rev-vdW-DF2 gives PbBi2S4 (R-3m) a hole mass (harmonic mean over directions) of 0.439 m_e, a shear modulus (Hill average) of 23.76 GPa, a Young's modulus (Hill average) of 58.96 GPa, an elastic constant C11 of 90.46 GPa and an elastic constant C12 of 25.78 GPa.